We ran HSE06 at r2SCAN's lattice on the Be$_{Ga}$–As$_{N}$ pair in alpha-gallium mononitride (charge state 0, Cs symmetry) and found that its mean distance from Be to 3 N neighbours (for the defect's Be) is 1.732 Å.
When the V$_{N}$–Be$_{Al}$ pair in 2H-aluminium nitride (charge state -1, Cs symmetry) is calculated with r²SCAN, the mean distance from Be to 3 N neighbours (for the defect's Be) is 1.722 Å and the net spin moment is 1 μB.